Computed values

## Hf4Pd3Au in Pm
r2SCAN results
density ρ: 13.55 g/cc
average nearest-neighbor distance ⟨d$_{NN}$⟩: 2.778 angstrom
a: 5.462 angstrom
b: 4.401 angstrom
unit-cell edge length c: 6.272 angstrom
interaxial angle β in the conventional cell: 90.14 degrees

## PbAuBiSe3 in P21/m
PBEsol results
density ρ: 8.818 g/cc
average nearest-neighbor distance ⟨d$_{NN}$⟩: 2.799 angstrom
interaxial angle β in the conventional cell: 102.7 degrees
mean distance d$_{avg}$ of the 10 nearest atoms from the Pb site: 3.387 angstrom

## Ta$_{2}$TiHfSi$_{4}$ in Pmmm
r2SCAN results
density ρ: 9.230 g/cc
average nearest-neighbor distance ⟨d$_{NN}$⟩: 2.595 angstrom
a: 3.626 angstrom
b: 4.618 angstrom
unit-cell edge length c: 7.526 angstrom
mean distance d$_{avg}$ of the 12 nearest atoms from the Ta site: 2.843 angstrom

## Rb4BeAsP in P1
HSE06 results
density ρ: 2.881 g/cc
average nearest-neighbor distance ⟨d$_{NN}$⟩: 2.856 angstrom
a: 9.396 angstrom
b: 10.20 angstrom
unit-cell edge length c: 10.20 angstrom

## GeIrF$_{6}$ in P$\bar{3}$
r2SCAN results
density ρ: 6.045 g/cc
average nearest-neighbor distance ⟨d$_{NN}$⟩: 1.950 angstrom
a: 5.051 angstrom
unit-cell edge length c: 14.13 angstrom

## Al$_{3}$NiFe$_{2}$U$_{3}$ in P$\bar{6}$2m
PBEsol results
remark: doubtful
density ρ: 11.10 g/cc
average nearest-neighbor distance ⟨d$_{NN}$⟩: 2.591 angstrom
a: 6.541 angstrom
unit-cell edge length c: 3.899 angstrom
mean distance d$_{avg}$ of the 9 nearest atoms from the Fe site: 2.689 angstrom

## NaHSe in Cc
PBEsol results
density ρ: 2.342 g/cc
average nearest-neighbor distance ⟨d$_{NN}$⟩: 1.962 angstrom
a: 5.834 angstrom
b: 6.580 angstrom
unit-cell edge length c: 7.633 angstrom
interaxial angle β in the conventional cell: 94.74 degrees

## Ag$_{2}$LaGeSb in P4/nmm
r2SCAN results
density ρ: 7.822 g/cc
average nearest-neighbor distance ⟨d$_{NN}$⟩: 2.841 angstrom
a: 4.520 angstrom
unit-cell edge length c: 11.41 angstrom
average first-shell bond length around the Ag site: 2.719 angstrom

## InGa3P4 in P-4m2
r2SCAN results
density ρ: 4.318 g/cc
average nearest-neighbor distance ⟨d$_{NN}$⟩: 2.391 angstrom
a: 3.926 angstrom
unit-cell edge length c: 11.17 angstrom
mean distance d$_{avg}$ of the 4 nearest atoms from the Ga site: 2.375 angstrom

## Sn$_{3}$SiO$_{8}$ in I$\bar{4}$2m
HSE06 results
density ρ: 6.779 g/cc
average nearest-neighbor distance ⟨d$_{NN}$⟩: 1.868 angstrom
a: 4.871 angstrom
unit-cell edge length c: 10.57 angstrom
average first-shell bond length around the Sn site: 2.087 angstrom

## ZnAg$_{2}$SiSSe$_{3}$ in Cm, -2.4% biaxial strain in the (001) plane
r2SCAN results
density ρ: 5.225 g/cc
average nearest-neighbor distance ⟨d$_{NN}$⟩: 2.326 angstrom
shortest bond length from Se to its first coordination sphere: 2.228 angstrom
maximum first-shell Se–neighbour separation r$_{max}$: 3.479 angstrom
ε$_{zz}$ (z normal to the (001) plane): 3.470 %

## AgRbCs$_{4}$O$_{2}$Se in P4/mmm
HSE06 results
density ρ: 4.164 g/cc
average nearest-neighbor distance ⟨d$_{NN}$⟩: 2.724 angstrom
a: 5.908 angstrom
unit-cell edge length c: 9.550 angstrom
mean distance d$_{avg}$ of the 2 nearest atoms from the Ag site: 2.017 angstrom

## Al3B3N4As2 in Amm2
r²SCAN+D3(BJ) results
density ρ: 3.251 g/cc
average nearest-neighbor distance ⟨d$_{NN}$⟩: 1.636 angstrom
a: 6.389 angstrom
b: 3.035 angstrom
unit-cell edge length c: 16.82 angstrom
average first-shell bond length around the Al site: 1.773 angstrom

## IrPdBaSi$_{2}$ in I$\bar{4}$m2
r2SCAN results
density ρ: 7.698 g/cc
average nearest-neighbor distance ⟨d$_{NN}$⟩: 2.615 angstrom
a: 4.172 angstrom
unit-cell edge length c: 12.20 angstrom
mean distance d$_{avg}$ of the 4 nearest atoms from the Pd site: 2.395 angstrom

## PbRbIBr$_{2}$ in Cmc2$_{1}$
HSE06 results
density ρ: 4.791 g/cc
average nearest-neighbor distance ⟨d$_{NN}$⟩: 3.136 angstrom
a: 4.601 angstrom
b: 15.48 angstrom
unit-cell edge length c: 11.28 angstrom
mean distance d$_{avg}$ of the 8 nearest atoms from the Rb site: 3.683 angstrom

## CaRb$_{2}$Cl$_{2}$Br$_{2}$ in I4/mmm
PBEsol results
density ρ: 3.053 g/cc
average nearest-neighbor distance ⟨d$_{NN}$⟩: 2.908 angstrom
a: 5.289 angstrom
unit-cell edge length c: 17.18 angstrom
mean distance d$_{avg}$ of the 6 nearest atoms from the Ca site: 2.712 angstrom